First-principles data

- MgSiO3 ilmenite, (10-11) face: DFT-r2SCAN surface energy 1.28 J/m²
- lanthanum rhodium boride (LaRh3B2) in P6/mmm, #191, (20-21) face: DFT-r2SCAN surface energy 1.54 J/m²
- B2 CoGa in Pm-3m, #221, (110) face: DFT-r2SCAN surface energy 1.60 J/m²
- Ge(SeO3)2 in P2_1/c, #14, (011) face: DFT-r2SCAN surface energy 0.56 J/m²
- Ho4BS3 in Cmmm, (010) surface: DFT-r2SCAN surface energy 0.90 J/m²
- MnIr5 intermetallic in P2/m, #10, (001) face: DFT-r2SCAN surface energy 2.13 J/m²
- GeSi7 in P-43m, #215, (211) face: DFT-r2SCAN surface energy 1.54 J/m²
- cubic BaF2 in Fm-3m, (111) surface: r2SCAN+rVV10 surface energy 0.43 J/m² [experimental value: surface energy 0.28 J/m² ((111) face, cleavage)]